Simulation summary

bare cobalt(0001), dicarbonyl(cyclopentadienyl)cobalt adsorbed on a full inhibitor layer of acetylacetone (enol) (bound by Hacac → C5H7O2* + ½ H2; 2.7 per nm²), 1.47 nm² surface unit cell by r2SCAN+rVV10 => d(Co_mol···H_inh), shortest 3.09 angstrom, elevation of the precursor's Co above the highest non-hydrogen atom of the undisturbed layer 2.9 angstrom, Q_Bader(adsorbate) 0.00 e